[HSE] Ge15Si2 (F-43m): calculated minimum direct band gap = 1.47 eV, calculated band-gap energy (incl. SOC) = 1.46 eV, density ρ = 4.33 g/cc, energy above the lowest-energy combination of other phases = 37 meV per atom
[the study of adsorption in HSE06+D4 (starting from r²SCAN+rVV10's structures)] AuGeAsTe (R3m), (01-12) surface (remark: on one of two sides that nearly tie): energy of adsorption of COOH from the D4-corrected HSE06 hybrid functional = -1.28 eV